Simulation summary

compound, symmetry, system, functional, result
rhombohedral MgV2B6, "R-3m, no. 166", -, DFT-r2SCAN, calculated density 4.34 g/cc; energy above the convex hull of competing phases -21 meV atom⁻¹; cohesive energy 5.94 eV atom⁻¹; DOS at EF 0.11 per eV per atom
MnCr2O6, P42/mnm, (001) surface, DFT-r2SCAN, E_surf 1.28 J/m^2